LAK on r²SCAN geometries run on InGaZnO4 (amorphous, low density, 5.53 g/cm³), O atom (bonded to 1 In and 3 Zn; 3.15 Å from the defect) at interstitial H (charge -1; as a hydroxyl; nearest metals In at 2.5 Å, Ga at 2.5 Å, Ga at 2.6 Å, Zn at 2.6 Å and In at 3.1 Å) (remark: such values missed their lab check; a learned potential made the glass; metals trap two of the electrons, and in HSE06 such forms are almost never as stable as charge +1; includes a lasting rearrangement of the glass) finished: ¹⁷O quadrupolar coupling constant C_Q = 2.18 MHz